DFT results

The (1 0 0) surface of BiIn4Te3 in I4/mmm was studied in r2SCAN+rVV10, where its surface formation energy equals 0.42 J m⁻².
The (105) surface of ScTi2N2 in Immm was studied in r2SCAN+rVV10, where its WF equals 3.05 eV.